Simulation summary

| formula | space group | case | functional | volume per atom [Å³ per atom] |
|---|---|---|---|---|
| MoTiN | P4/nmm | - | PET-OMat-S (machine-learned potential) | 12 |
| Ti<sub>3</sub>Si<sub>4</sub>C<sub>7</sub> | R3m | biaxially strained by -1% in the (10-10) plane | DFT-PBEsol | 11 |
| LuSc3S4F4 | I4mm | - | DFT-HSE06 | 14 |
| Sc2PtPd | P4/mmm | - | optB88-vdW | 18 |